formula, system, theory, remark, result
the reaction cyclo[C(C(C)(CH2))CCC(CH3)(O)CHCH]* → cyclo[C(C(C)(CH))CCC(CH3)(O)CHCH]* + H* on Ru(10-11), -, rev-vdW-DF2, not checked against measurements, "reaction energy relative to isolated adsorbed species, without coadsorbate interactions 0.09 eV"
the reaction Mo((CH3)3CN)* → Mo* + (CH3)3CN* on Si-terminated hexagonal MoSi2(10-11), -, RPBE//rev-vdW-DF2, this method puts whole depositions too far uphill, "reaction energy relative to isolated adsorbed species, without coadsorbate interactions 0.65 eV"
hydroxylated α-cristobalite SiO2(101) with 4.9 single silanols per nm², "reaction Ta-O-H* + Hf(NMe2)4 → Ta-O-Hf(NMe2)3* + HNMe2 (next cycle's ligand exchange; following O-H* + TaCl5 → O-TaCl4* + HCl and then O-TaCl4* + H2O → O-TaCl3(OH)* + HCl and then O-TaCl3(OH)* + H2O → O-TaCl2(OH)2* + HCl and then O-TaCl2(OH)2* + H2O → O-TaCl(OH)3* + HCl and then O-TaCl(OH)3* + H2O → O-Ta(OH)4* + HCl; the grafted Ta is bonded to one O and one OH of the surface), lateral cell area of 1.63 nm²", r2SCAN+rVV10, not checked against measurements, "E_rxn (separated products vs. separated reactants) -1.68 eV; E(adsorbed products) − E(separated reactants), before desorption -2.50 eV; E_des of the gaseous product 0.82 eV"
reaction Rh(acac)(CO)2* → Rh(CH3C(O)CHC(CH2)O)(CO)2* + H* on Rh(111), acac: acetylacetonate, rev-vdW-DF2, this method puts whole depositions too far uphill, "reaction energy relative to isolated adsorbed species, without coadsorbate interactions -0.44 eV"